amorphous form of InGaZnO₄, Ga atom (bonded to 4 O; to 5 O without the defect; 3.77 Å from the defect) at an O vacancy holding one H (charge -1; as H on metal; the missing O was bonded to 1 In and 3 Zn; nearest metals In at 1.4 Å, Zn at 2.2 Å, Zn at 2.4 Å, Zn at 3.0 Å and In at 3.2 Å); r²SCAN (remark: such values missed their lab check; a learned potential made the glass; metals trap two of the electrons, and in HSE06 such forms are almost never as stable as charge +1; includes a lasting rearrangement of the glass); ⁷¹Ga quadrupole coupling constant (C_Q) 27.4 MHz; quadrupole asymmetry parameter η 0.22
H-covered Si(001)-(2×1) with unrebonded SB step edges, apart from the reacting sites, reaction PH3(g) → PH2* + H* (dissociative adsorption) at two neighbouring atoms of a step's edge (bare Si and bare Si), in-plane supercell area 4.73 nm²; r²SCAN+rVV10 (remark: not checked against measurements); reactant adsorption energy (negative if bound) -0.93 eV; reaction energy relative to the separated reactants -2.45 eV